{"formula": "CuYS2", "sg": "Pnma", "case": "Sm replacing Y (Sm_Y), at the allowed chemical potentials that minimize its formation energy", "xc": "r²SCAN with HSE06 band edges", "formation energy with Fermi level in mid gap [eV]": 0.23}
{"formula": "CuLi2NaBr4", "sg": "I-42m", "xc": "r²SCAN+rVV10 with HSE06 band edges", "remark": "only lower bounds", "p type limit above valence band [eV]": -0.05, "n type limit below conduction band [eV]": 2.64}
{"formula": "ZnCu2SiTe3S", "sg": "Cm", "case": "N replacing S (N_S), at the allowed chemical potentials that minimize its formation energy", "xc": "r²SCAN with HSE06 band edges", "formation energy with Fermi level at valence band top (charge 0) [eV]": 2.98, "formation energy with Fermi level at valence band top (charge -1) [eV]": 3.02}
{"formula": "Tm2SrS4 (1 0 0)", "sg": "Pnma", "case": "top layer Sr, then S", "xc": "r²SCAN", "outer atoms move out from slab middle (Sr) [Å]": -0.45}